Simulation summary

compound  space group  system  experimental value  theory  remark  surface energy [J/m²]
Ti2C  R-3m  (11-20) surface, 7.7 Å film  -  GGA-PBE  -  2.89
orthorhombic Ni2InSb  Pmn21  (100) surface plane, 3.8 Å film  -  GGA-PBE  -  0.83
zinc-blende ZnSe  F-43m  (110) surface, 6.1 Å film  surface energy = 0.6 J/m² ((110) face, fracture energy, fracture experiments)  GGA-PBEsol  -  0.44
trigonal GaAlNAs  P3m1  (11-20) surface plane, 3.5 Å film  -  LDA  doubtful: it includes the strain energy of another functional's geometry  0.28
PbSbAsO6  P312  (11-20) surface, 7.8 Å film  -  MACE-MPA-0 (machine-learned potential)  -  0.75
ε-Ag3Sn  Pmmn  (100) surface, 12.2 Å film  -  PBE+D3(BJ)  doubtful: it includes the strain energy of another functional's geometry  1.07
tetragonal CeO2  I41/amd  (100) surface plane, 6.4 Å film  CeO2 (Fm-3m): mean surface energy = 1.16 J/m² (surface enthalpy, anhydrous surface, averaged over facets, calorimetry on nanoparticles)  LDA  -  0.84
orthorhombic ZrCoH3  Cmcm  (100) surface plane, 7.1 Å film  -  PET-OMat-S (machine-learned potential)  -  1.43
monoclinic PtNiAl2  P21  (100) surface plane, 4.7 Å film  -  GGA-PBEsol  -  1.78
monoclinic YSc4N5  C2/m  (100) surface plane, 18.8 Å film  -  GGA-PBE  -  2.77
orthorhombic PtPdGeSi  Pmc21  (010) surface plane, 12.3 Å film  -  vdW-DF-cx  doubtful: it includes the strain energy of another functional's geometry  2.10
tetragonal ordered Al0.2Sc0.8N  I4/m  (100) surface plane, 3.5 Å film  -  GGA-PBEsol  -  1.79
hexagonal ordered Hf0.5Zr0.5  P-6m2  (11-20) surface plane, 7.9 Å film  -  AM05  -  2.06
orthorhombic ordered Zr0.5Ti0.5Si  Pmn21  (010) surface plane, 6.7 Å film  -  MACE-MPA-0 (machine-learned potential)  -  2.21
orthorhombic ordered CaSn0.5Ge0.5  Amm2  (010) surface plane, 7.0 Å film  -  PET-OMAD-S (machine-learned potential)  -  0.83
cubic CaCl2  Fm-3m  (110) surface plane, 7.0 Å film  -  rev-vdW-DF2  -  0.45